compound  space group  system  theory  V/N [Å³/atom]
Fe3 Mn1  Pmm2, no. 25  biaxially strained by -0.8% in the (010) plane  PET-OMat-S (machine-learned potential)  10.1